| crystal | space group | case | method | result |
|---|---|---|---|---|
| rhombohedral MgO | R3̄m | (0001)-plane biaxial strain: +1% | DFT-PBEsol | energy relative to the unstrained cell 2.098 meV/atom; mean in-plane stress, positive in tension 3.853 GPa |
| wurtzite ZnSe | P6₃mc | (0001) plane strained biaxially by +3%, remaining dimensions unchanged | vdW-DF-cx | energy relative to the unstrained cell 17.62 meV/atom; mean in-plane stress, positive in tension 3.829 GPa |
| GeSiO4 | Cmmm | +3% shear strain between [010] and [100] | DFT-PBEsol | energy relative to the unstrained cell 1.630 meV/atom; shear stress 2.064 GPa |
| rhombohedral CdZnSeTe | R3m | (0001)-plane biaxial strain: -0.8% | Stillinger-Weber (force field) | energy relative to the unstrained cell 1.145 meV/atom; mean in-plane stress, positive in tension -0.816 GPa |
| monoclinic SiGe | Pm | uniaxially strained by +1.6% along [010], zero transverse strain | Tersoff (force field) | energy relative to the unstrained cell 2.830 meV/atom; uniaxial stress, positive in tension 2.623 GPa |
| SnSi2O6 | C2 | +2% uniaxial strain along [100] | rigid-ion Morse (force field) | energy relative to the unstrained cell 0.878 meV/atom; uniaxial stress, positive in tension 1.032 GPa |
| zinc-blende AlAs | F4̄3m | +3% uniaxial deformation along [001] | PBE+D3(BJ) | energy relative to the unstrained cell 4.729 meV/atom; uniaxial stress, positive in tension 2.316 GPa |
| cubic K₂SnCl₆ | - | (001)-plane biaxial strain: +0.75% | PET-MAD-S 1.6 (machine-learned potential) | energy relative to the unstrained cell 0.174 meV/atom; mean in-plane stress, positive in tension 0.154 GPa |
| rhombohedral GaP | R3̄m | (101̄0)-plane biaxial strain: -1.6% | CHGNet 0.3.0 (machine-learned potential) | energy relative to the unstrained cell 2.540 meV/atom; mean in-plane stress, positive in tension -1.310 GPa |
| rhombohedral Co₃Ni₂Si₁₀ | R3̄m | -3% uniaxial deformation along [11̄00] | GFN1-xTB (tight binding) | energy relative to the unstrained cell 4.361 meV/atom; uniaxial stress, positive in tension -3.269 GPa |
| As₄P₃Br₃ | - | 2D sheet, uniaxial strain of -1.2% parallel to the shortest primitive vector | PET-OMat-S (machine-learned potential) | energy relative to the unstrained cell 0.894 meV/atom; uniaxial stress, positive in tension -0.534 N/m |
| WMoS₄ | - | 2D sheet, -2% in-plane uniaxial strain perpendicular to the shortest lattice vector | GFN1-xTB (tight binding) | energy relative to the unstrained cell 3.737 meV/atom; uniaxial stress, positive in tension -2.022 N/m |